amorphous SiO2 with 4.1 OH per nm², etch step (*O)3SiF + COF2(g) → (*O)2SiF2 + *OCOF (COF2 breaking the Si-O back bond), at the Si that starts bonded to F at 1.58, O at 1.60, O at 1.61 and O at 1.63 Å, whose 1.63 Å bond breaks, 1.45 nm² cell
functional: transition-state theory on r2SCAN+rVV10
remark: this method missed its lab check on barriers; one patch of a glass that a learned potential made; one site of one small amorphous model; the reference surface relaxed to a lower form; the surface is metastable, as it has a lower form
base-10 logarithm of the reaction rate in s⁻¹ per unoccupied site, starting from the gaseous reactant at 1 Torr and 25 °C: -22.9
base-10 logarithm of the reaction rate in s⁻¹ per unoccupied site, starting from the gaseous reactant at 1 Torr and 250 °C: -12.9
base-10 logarithm of the reaction rate in s⁻¹ per unoccupied site, starting from the gaseous reactant at 1 Torr and 600 °C: -7.3
log10 of the elementary-step rate constant in s⁻¹ from the adsorbed state at T = 25 °C: -20.0
log10 of the elementary-step rate constant in s⁻¹ from the adsorbed state at T = 250 °C: -6.8
log10 of the elementary-step rate constant in s⁻¹ from the adsorbed state at T = 600 °C: 0.3

pristine Si–Co–Si trilayer-terminated CoSi2(111), reaction Hf(NMe2)4 → C8H23HfN4* + H* (by C-H scission; Hf(NMe2)4 = tetrakis(dimethylamido)hafnium), 1.10 nm² of surface per supercell
functional: RPBE//r2SCAN+rVV10
remark: r2SCAN+rVV10 missed its lab check on barriers
surface reaction barrier starting from the adsorbed state: 1.35 eV
transition-state energy relative to the separated reactants: 1.27 eV